Simulation summary

* 4H-SiC, complex formed by a chlorine-on-carbon substitution and a vanadium-on-silicon substitution, minimum-energy configuration at every charge state: DFT (r2SCAN) (remark: the spin is unsure; not checked against measurements) minimum principal component of the elastic dipole tensor, charge state +1, Fermi level at the valence band maximum (positive for expansion) 9.5 eV, intermediate principal double-force moment of the defect (elastic dipole, positive = expansive), charge +1, Fermi level at the top of the valence band 26.6 eV, P1 in the +1 charge state for EF = Ev (elastic dipole principal values ordered P1 ≥ P2 ≥ P3, positive for dilatation of the crystal) 28.3 eV
* sapphire (Al₂O₃), germanium–silicon complex (Ge_Al–Si_Al), minimum-energy configuration at every charge state: hybrid DFT (HSE06) (remark: not checked against measurements) lowest principal value of the force dipole tensor at defect charge q = 0 (positive when it dilates the crystal) 10.1 eV, second-largest principal component of the elastic dipole tensor for charge state 0 (positive if the defect expands the lattice) 15.6 eV, largest principal value of the elastic dipole tensor in charge state 0 (positive for lattice expansion) 15.6 eV
* wurtzite GaN (P63mc), Li on Ga's site next to Si on Ga's site, in its lowest form at each charge: hybrid DFT (HSE06) (remark: not checked against measurements) minimum principal component of the elastic dipole tensor, charge state +1, Fermi level at the valence band maximum (positive for expansion) -5.9 eV, intermediate principal double-force moment of the defect (elastic dipole, positive = expansive), charge +1, Fermi level at the top of the valence band -3.3 eV, P1 in the +1 charge state for EF = Ev (elastic dipole principal values ordered P1 ≥ P2 ≥ P3, positive for dilatation of the crystal) 2.0 eV